Simulation summary

| compound | space group | method | shear modulus [GPa] | Young's modulus [GPa] | Poisson ratio | density [g/cm³] | hydrostatic bulk modulus [GPa] | universal anisotropy index |
|---|---|---|---|---|---|---|---|---|
| Mg2NiAs2 | P63/mmc | r²SCAN | 35.7 | 93.9 | 0.31 | 5.00 | 80.5 | 0.80 |
| SrCaN4 | C2, monoclinic | r²SCAN | 36.0 | 91.9 | 0.28 | 3.59 | 67.9 | 0.83 |
| Ca2LaNbO6 | Pc | r²SCAN | 65.6 | 170 | 0.30 | 4.97 | 138 | 0.20 |
| RbCuAu2S2 | C2/m, monoclinic | r2SCAN+rVV10 | 10.1 | 26.0 | 0.29 | 6.66 | 18.2 | 2.8 |
| SrPd2P4 | Fddd | r²SCAN | 40.1 | 106 | 0.33 | 5.32 | 102 | 0.20 |
| NdCoGa | Pnma | r²SCAN | 44.2 | 110 | 0.24 | 7.77 | 70.7 | 0.19 |
| Mn2Ni | Pnma, orthorhombic | r²SCAN | 58.1 | 149 | 0.28 | 7.21 | 114 | 1.1 |
| BiSbTe3 | P2/m | r2SCAN+rVV10 | 18.8 | 46.6 | 0.24 | 6.97 | 27.3 | 1.7 |
| CrVO3 | P1, triclinic | r2SCAN+U | 103 | 268 | 0.30 | 5.05 | 228 | 0.05 |
| Sc2Co2Si2C | C2/m | r²SCAN | 89.6 | 226 | 0.26 | 4.86 | 156 | 0.23 |
| HgGeTe | P3m1, trigonal | r2SCAN+rVV10 | 13.3 | 33.6 | 0.27 | 8.21 | 23.9 | 3.7 |
| Y8Bi3Te4Se | R-3m, rhombohedral | r2SCAN+rVV10 | 37.0 | 93.4 | 0.26 | 6.87 | 66.0 | 1.8 |